Simulation summary

At the RPBE//rev-vdW-DF2 level, the reaction Mo(C6H6)2* + O* → Mo(C6H6)* + cyclo[CH(O)CHCHCHCHCH]* on Mo(110) precovered with 9.1 O per nm² (1.75 nm² cell) (remark: the barrier may be far too high, as the path may not begin at the reactant's lowest pose; a lower path, on which other bonds change too, may exist; DFT didn't follow the whole path) shows an activation energy E$_a$ (reference: reactants adsorbed separately) of 1.68 eV.
At the rev-vdW-DF2 level, the reaction CH2CC* + O* → CHCC* + OH* on Ru(0001) (remark: this method missed its lab check) shows an activation energy E$_a$ (reference: reactants adsorbed separately) of 1.73 eV.